DFT results

| Formula | Space group | System | Method | Remark | Result |
|---|---|---|---|---|---|
| Mo2WCo5Ni4 | Pmm2 | at 4 GPa | GGA-PBEsol | - | near-Fermi-level density of states (DOS, window half-width ≈ 0.4 eV) 1.108 states/eV per atom |
| Nb$_{2}$VMn$_{3}$ | P6$_{3}$/mmc | 120-degree spin ordering | GGA-PBEsol | doubtful | near-Fermi-level density of states (DOS, window half-width ≈ 0.4 eV) 1.462 states/eV per atom; highest spin moment of any atom 0.000 μ_B |
| Fe$_{7}$InCN | P4/nmm | - | GGA-PBEsol | - | near-Fermi-level density of states (DOS, window half-width ≈ 0.4 eV) 1.134 states/eV per atom; spin polarization P close to the Fermi level -27.54 %; highest spin moment of any atom 3.080 μ_B; total energy with respect to the F$\bar{4}$3m-ordered phase 1.719 meV/atom |
| molybdenum hemicarbide | Pbcn | (100) plane strained biaxially by +1% | OFR2 | - | near-Fermi-level density of states (DOS, window half-width ≈ 0.4 eV) 0.568 states/eV per atom |
| Co$_{5}$Ni$_{2}$Si$_{2}$Ge$_{2}$ | P3m1 | - | GGA-PBEsol | - | near-Fermi-level density of states (DOS, window half-width ≈ 0.4 eV) 0.928 states/eV per atom; spin polarization P close to the Fermi level -2.82 %; highest spin moment of any atom 0.087 μ_B |
| PuAl | P4/mmm | - | TM | - | near-Fermi-level density of states (DOS, window half-width ≈ 0.4 eV) 1.826 states/eV per atom; spin polarization P close to the Fermi level 62.93 %; highest spin moment of any atom 5.295 μ_B |
| Pd2BiTe3 | P-3m1 | - | DFT-LDA | - | near-Fermi-level density of states (DOS, window half-width ≈ 0.4 eV) 0.505 states/eV per atom |
| HfPdAgAl | F$\bar{4}$3m | - | MVS | - | near-Fermi-level density of states (DOS, window half-width ≈ 0.4 eV) 0.364 states/eV per atom |
| Zr$_{4}$MoN$_{3}$ | P6$_{3}$/mmc | - | r²SCAN | - | near-Fermi-level density of states (DOS, window half-width ≈ 0.4 eV) 0.560 states/eV per atom |
| NbHfPt$_{2}$Te$_{8}$ | C2/m | - | r2SCAN+rVV10 | - | near-Fermi-level density of states (DOS, window half-width ≈ 0.4 eV) 0.412 states/eV per atom |
| SnTeSe | P3m1 | - | PBEsol+D3(BJ) | - | near-Fermi-level density of states (DOS, window half-width ≈ 0.4 eV) 0.348 states/eV per atom |
| PtCo5Al6 | Cmmm | - | SOGGA | - | near-Fermi-level density of states (DOS, window half-width ≈ 0.4 eV) 0.500 states/eV per atom; spin polarization P close to the Fermi level 21.73 %; highest spin moment of any atom 0.330 μ_B |